Calculated properties

GGA-PBEsol gives a random distribution of copper vacancies in CuAl<sub>2</sub> (copper dialuminide) (I4/mcm) (11.9 per 100 lattice sites, or 36% of the Cu sites) (remark: a cell changed shape, which a film might not allow) a d<sub>min</sub>(Cu–Cu) of 2.42 Å, a shortest Cu–Al distance of 2.40 Å and a d<sub>min</sub>(Al–Al) of 2.66 Å.
GGA-PBEsol predicts that randomly distributed substitutional Cu on Al sites in RhAl (rhodium aluminide) (Pm-3m) (6.1 per 100 lattice sites, or 12% of the Al sites) has a d<sub>min</sub>(Cu–Cu) of 2.90 Å, a shortest Cu–Al distance of 2.90 Å, a shortest Cu–Rh distance of 2.55 Å, a d<sub>min</sub>(Al–Al) of 2.92 Å, a shortest Al–Rh distance of 2.50 Å and a d<sub>min</sub>(Rh–Rh) of 2.93 Å.